DFT results

InGa2B2As5 (space group Imm2) was studied in r2SCAN+D3(BJ)-ATM, where its directional harmonic mean hole mass ⟨1/mh*⟩⁻¹ equals 0.142 m0 and its ΔH_mix relative to InGa4As5 (Imm2) and InB4As5 (Imm2) equals 68.21 meV/atom.
Mg5SSe4 (space group Immm) was studied in PBEsol+D3(BJ), where its directional harmonic mean hole mass ⟨1/mh*⟩⁻¹ equals 0.572 m0.
Within GGA-PBEsol, CsRbLa2O4 (space group P-6m2) is found to have a directional harmonic mean hole mass ⟨1/mh*⟩⁻¹ of 1.531 m0, a G_VRH of 31.92 GPa, a polycrystalline Young's modulus (Hill) of 83.34 GPa, a C11 of 154.6 GPa and a C12 of 59.12 GPa.
BaSc2Te4 (space group Cccm) was studied in WC, where its directional harmonic mean hole mass ⟨1/mh*⟩⁻¹ equals 1.056 m0.
Within vdW-DF, Mg3Zn2HgS6 (space group P3m1) is found to have a directional harmonic mean hole mass ⟨1/mh*⟩⁻¹ of 0.544 m0.
Within GGA-PBEsol, Y3AlGeO8 (space group Cm) (remark: doubtful) is found to have a directional harmonic mean hole mass ⟨1/mh*⟩⁻¹ of 2.377 m0.
Within BLYP, Na2PbGeSe4 (space group Cm) is found to have a directional harmonic mean hole mass ⟨1/mh*⟩⁻¹ of 0.794 m0.
Cd4AsPAt2 (space group I-4) was studied in r2SCAN-L, where its directional harmonic mean hole mass ⟨1/mh*⟩⁻¹ equals 0.193 m0 and its ΔH_mix relative to Cd2PAt (I-42d) and Cd2AsAt (I-42d) equals 0.557 meV/atom.